Crystal  Symmetry  Method  Magnetic moment per atom [μB per atom]
Li$_3$NbS$_4$  P$\bar{4}$3m  r2SCAN  0.00
ThNi3Pt2  R3m  r2SCAN  0.24
TaNbO$_3$F$_4$  P2$_1$  r²SCAN+rVV10  0.00
Ruddlesden–Popper Sr$_3$Ti$_2$O$_7$  I4/mmm  r2SCAN  0.00
lithium zinc thiophosphate  I$\bar{4}$  r²SCANh  0.00
RhAl$_3$  Pm$\bar{3}$m  PBE  0.00
Li$_4$CuZnO$_4$  Imm2  r2SCAN  0.00
NaAg$_2$LuF$_8$  I422  r2SCAN  0.00
MgPt$_2$Ga  I4/mmm  r2SCAN  0.00
KAgZrSe$_3$  Cmcm  PBE  0.00
Sr4Mn4O11  Cm  r²SCAN+U  0.00
AgInTe2  I-42d  HSE06  0.00
Fe$_6$ZnGe$_6$  P6/mmm  r2SCAN  0.00
Pd6AuCd  P-6m2  r2SCAN  0.12
Ba$_2$IrH$_5$  I4mm  r2SCAN  0.00
K3Mo2NF6  I4/mmm  r2SCAN  0.00
K$_4$Cr$_3$O$_6$Br$_7$  P$\bar{1}$  r2SCAN  0.15
Sr$_2$(CO$_3$)(SO$_3$)  Pm  r2SCAN  0.00
FeNbV$_2$O$_8$  Immm  r²SCAN+U  0.00
NaTl$_2$LuF$_6$  C2/m  HSE06  0.00
Cs$_2$KRhF$_6$  Fm$\bar{3}$m  r²SCAN+rVV10  0.00
ZnPS$_3$  P4$_2$  r2SCAN  0.00
HfTaN$_3$  Pnma  r2SCAN  0.00
BaZnOS  Cmcm  r2SCAN  0.00